First-principles data

Within PET-MAD-S 1.6 (machine-learned potential), GaAl5As4Sb2 in Cm is found to have an average volume per atom of 25.0 Å3/atom. Within r²SCAN, Ba<sub>2</sub>Sc<sub>2</sub>Cu<sub>2</sub>TeSe<sub>5</sub> in Amm2 is found to have an average volume per atom of 25.4 Å3/atom. Rb<sub>3</sub>KIn<sub>4</sub>Sb<sub>4</sub>H<sub>4</sub> in R3m was studied in HSE, where its average volume per atom equals 30.5 Å3/atom. SrCaNH in Imma was studied in DFT-LDA, where its average volume per atom equals 16.8 Å3/atom.